DFT results

Calculations on substitutional Zn on the Ga site adjacent to H in an interstitial position (Zn_Ga–H_i) in zinc-blende gallium monophosphide (space group F-43m) (charge -1, spin 1/2, about Cs symmetry, nucleus: Ga with 4 P at 2.36 Å, 3.89 Å from the atom with the most spin) with DD-PBE0 on HSE06 geometries (remark: this charge is never the stable one; the isotropic part lacks core polarization) yield an isotropic hyperfine parameter a(⁶⁹Ga) of 96.0 MHz and a Ga-69 dipolar hyperfine constant A_dip (A∥ = A_iso + 2A_dip) of 4.20 MHz.
Calculations on the wet chemical oxidation of the Zn-Se bond in ZnSe (cluster model Zn(OH)(H2O)2-SeH) by aqueous Br2 (3 further explicit waters, etchant at 1 mol/L, multistep oxidation) with r²SCAN-D4/SMD//B3LYP-D4 (remark: this method missed its lab check; includes the metal's uptake of water; the metal may hold too few waters) yield a G(reactant complex) − G(separated reactants) at 25 °C of -7.4 kJ mol⁻¹, a ΔG‡(TS1) vs. separated reactants (Se–Br formation, 25 °C) of 0.3 kJ mol⁻¹, a G_rel of the intermediate (bond retained, no new ligand but H₂O on the metal, T = 25 °C, isolated reactants as zero) of -84.5 kJ mol⁻¹ and a ΔGPC relative to isolated reactants (T = 25 °C) of -133.9 kJ mol⁻¹.